bare (0001)-oriented ruthenium surface, O atom (bonded to C and Si, and to Ru of the surface; one of 2 alike) of intact adsorbed (3-aminopropyl)triethoxysilane, coverage 0.63 per nm²; PBEsol ΔSCF on r2SCAN+rVV10 geometries (remark: its lab check passed, but had no case like this); O 1s binding energy (referenced to the Fermi level, calibrated to one measured line): 532.86 eV